Y2MnAsO8 (I-4m2), (100) surface, 7.1 Å film; HSE06; CBM depth below vacuum 4.50 eV
InSnI3 (C2/m), (001) surface, 11.6 Å film; LDA; CBM depth below vacuum 4.05 eV